Calculated properties

Compound	Space group	System	Theory	Density of states within about 0.2 eV of the Fermi energy [states/eV per atom]	Maximum spin magnetic moment on a single atom [μB]	Energy difference ΔE with respect to the unstrained lattice [meV/atom]	Average in-plane normal stress (+ tensile, − compressive) [GPa]
Fe2 Si2 U1	I4/mmm	biaxial ε∥ = +1.5%, (001) plane	DFT (LDA)	0.865	0.000	7.991	6.180